{"compound": "monoclinic (P21/c) HfO2 with Y on 6.25% of the cation sites and compensating vacancies on 1.56% of the O sites, with the dopants filling adjacent cation planes in turn, normal to the polar phase's b axis", "system": "stress-free, Hf30Y2O63 cell", "method": "r²SCAN+rVV10", "CN_eff(Y)": 6.4, "mean bond length of yttrium atoms [Å]": 2.240, "CN_eff(Hf)": 6.6, "mean bond length of hafnium atoms [Å]": 2.124, "CN_eff(O)": 3.4, "mean bond length of oxygen atoms [Å]": 2.130}